Simulation summary

C [Fd-3m], recoil event initiated on the carbon sublattice, struck atom bonded to 4 C, 39.1 eV transferred, single event, 184 atoms per cell, 0 K, initial momentum along [-1 -0.52 -0.09], 43° off the direction to a bonded atom, C lying 2.4 Å downrange at a lateral offset of 0.8 Å / r2SCAN molecular dynamics / distance of the primary knock-on atom (PKA) from its initial position at 24.57 fs: 2.37 angstrom / distance of the primary knock-on atom (PKA) from its initial position at 36.2 fs: 2.62 angstrom / distance of the primary knock-on atom (PKA) from its initial position at 54.22 fs: 2.30 angstrom / distance of the primary knock-on atom (PKA) from its initial position at 81.01 fs: 1.99 angstrom / distance of the primary knock-on atom (PKA) from its initial position at 122.18 fs: 1.92 angstrom / distance of the primary knock-on atom (PKA) from its initial position at 180.42 fs: 2.07 angstrom
a-Si3N4 with an areal density of 4.3 per nm² for NH2 and 4.3 per nm² for NH, reaction N-[C4H8O]* + Hf(NEtMe)4 → N-Hf(NEtMe)3* + [C4H8O]NEtMe* (Hf(NEtMe)4 = tetrakis(ethylmethylamido)hafnium) at a full inhibitor layer of butanal (bound by butanal → C4H8O*; 0.9 per nm²), 1.16 nm² surface unit cell, gas-phase pressure of 10 Pa / transition-state theory on optB88-vdW//r2SCAN+rVV10 (remark: not checked against measurements; an unconfirmed saddle; crowded by its periodic images; its edge-sharing tetrahedra may be unusually reactive; one patch of a glass that a learned potential made; the product can fall back, so it assumes a further step that takes 1 s; the slab has a lower form; with estimated vibrations) / base-10 logarithm of the per-site net rate in s⁻¹ at 150 °C, assuming no competing reactions: -19.1 / base-10 logarithm of the per-site net rate in s⁻¹ at 250 °C, assuming no competing reactions: -14.7 / base-10 logarithm of the per-site net rate in s⁻¹ at 350 °C, assuming no competing reactions: -14.7
diamond cubic Si [Fd-3m], Te on Si's site next to a vacancy of Si, net spin 2 μB at charge 0 and 1 μB at charge -1 / HISS + one-dimensional multiphonon theory with HSE06 coupling (remark: the spin is unsure; such values missed their lab check badly, and real capture can be far faster) / direct non-radiative multiphonon capture cross-section for electrons at room temperature, defect initially in charge state 0: 1.5e-15 cm²
the gas-phase dissociative electron attachment e⁻ + SnMe3(CH2tBu) → SnMe2(CH2tBu) + CH3⁻ / PBE0-D3(BJ)//ωB97X-D3(BJ) (remark: not checked against measurements) / thermochemical threshold Eth(0 K): 2.93 eV
gas-phase dissociative ionization e⁻ + GeMeI → GeMe + I⁺ + 2 e⁻ / ωB97M-V//ωB97X-D3(BJ) (remark: not checked against measurements) / thermochemical threshold Eth(0 K): 13.12 eV
gas-phase reaction Sr(iPr-amd)2 + H2O → Sr(OH)(iPr-amd) + HiPr-amd, iPr-amd: N,N'-diisopropylacetamidinato / transition-state theory on ωB97M-V//PBE0-D3(BJ) (remark: not checked against measurements; the saddle lies below the separated products; the reactants first form a complex; the barrier from the reactants' complex may be much higher; at the collision or kT/h limit) / common logarithm of the pseudo-unimolecular rate constant in s⁻¹ at 400 °C with the co-reactant at 100 Pa: 6.9
transfer of the cyclic ligand from Nb(cyclo[CCHCHCHCH])* to the Si-terminated NbSi2(10-12) surface, leaving a bare Nb adatom / harmonic transition-state theory on rev-vdW-DF2 (remark: this method missed its lab check on barriers; the surface itself rearranges; a much lower path may exist; DFT didn't follow the whole path; the saddle is mainly another motion than the bond's breaking) / log10 k_fwd (s⁻¹) at 200 °C: -15.9 / log10 k_fwd (s⁻¹) at 300 °C: -10.8 / log10 k_fwd (s⁻¹) at 400 °C: -7.2 / log10(k_rev/s⁻¹) at 300 °C, per site at unit coverages: 2.4
surface reaction SiClI3(a) → SiI3(a) + Cl(a) on the Si termination of TiSi(210) (unit cell axes b < c < a) / harmonic transition-state theory on RPBE//rev-vdW-DF2 (remark: an adsorbate has partly split; an earlier saddle may be higher; it probably has a faster way to split; no saddle was found on the path) / log10 k_fwd (s⁻¹) at 200 °C: 7.0 / log10 k_fwd (s⁻¹) at 300 °C: 8.1 / log10 k_fwd (s⁻¹) at 400 °C: 9.0 / log10(k_rev/s⁻¹) at 300 °C, per site at unit coverages: 3.5
HfSiO4 [I4_1/amd], P_O, using elemental reference phases for the atomic chemical potentials / r2SCAN with HSE06 band edges (remark: not checked against measurements) / formation energy with the Fermi level at midgap: 9.04 eV / stable charge state q at midgap EF: 0.00 e
gas-phase reaction Nb(NMe2)5 + NH3 → Nb(NH2)(NMe2)4 + HNMe2 / r2SCAN-D4//PBE0-D3(BJ) (remark: not checked against measurements; the barrier from the reactants' complex may be much higher) / Δ‡H (one step, 298 K, from separated reactants): 22.6 kJ/mol
a-InZnO (In:Zn = 1:2), O atom (bonded to 3 In and 1 Zn; 2.63 Å from the defect) at interstitial H (charge +1; as a hydroxyl; nearest metals Zn at 2.5 Å, In at 2.5 Å, In at 2.7 Å, In at 2.7 Å and In at 2.8 Å) / LAK on r2SCAN geometries (remark: such values missed their lab check; a learned potential made the glass; the sign means little, as η is near 1) / C_Q(¹⁷O): -2.19 MHz
reactant complex of the gas-phase protolysis Ru(EtCp)(dmpd) + HCOOH → Ru(EtCp)(HCOO) + Hdmpd, singlet; Hdmpd: 2,4-dimethyl-1,3-pentadiene, dmpd: 2,4-dimethylpentadienyl / PBE0-D3(BJ)//ωB97X-D3(BJ) (remark: not checked against measurements) / ΔH_298 with respect to the isolated reactants: -38.5 kJ/mol
one Pt atom on a free-standing octahedral (1T) HfSe2 monolayer missing one Se atom from the upper face and a nearest Se atom from the lower face, where the adatom comes to rest / r2SCAN+rVV10 (remark: this method missed its lab check) / atom-to-midplane distance of the sheet: 1.41 angstrom
H–acac bond cleavage in adsorbed Hacac to give acac* and H* on the (0001) face of Co, Hacac: acetylacetone (enol), acac: acetylacetonate / rev-vdW-DF2 (remark: this method missed its lab check) / activation energy from the adsorbed reactant: 0.73 eV / TS energy vs. gas-phase reactant: -0.41 eV
clean (110) facet of W, reaction C11H19O2* + H2O → Hthd + OH* at a full inhibitor layer of 2,2,6,6-tetramethyl-3,5-heptanedione (enol) (bound by Hthd → C11H19O2* + ½ H2; 1.3 per nm²), slab cell with a surface area of 1.48 nm² / r2SCAN+rVV10 / H–O separation at the saddle point for the bond that forms: 1.27 angstrom / O–H separation at the saddle point for the bond that breaks: 1.12 angstrom / C-W interatomic distance at the TS geometry (min. of 4 bonds broken in the reaction): 2.14 angstrom / longest carbon–tungsten distance in the transition state among the 4 such bonds broken in the reaction: 2.43 angstrom / O-W interatomic distance at the TS geometry (min. of 6 bonds broken in the reaction): 2.05 angstrom / longest oxygen–tungsten distance in the transition state among the 6 such bonds broken in the reaction: 2.96 angstrom
initially clean monoclinic ZrO2(-111) with 6.8 O atoms per nm² replaced by S, A = 1.33 nm² per surface cell / r2SCAN+rVV10 / highest occupied state of the slab's upper half relative to the vacuum level: -6.95 eV / local LUMO energy in the slab's upper half (vacuum level as zero): -4.54 eV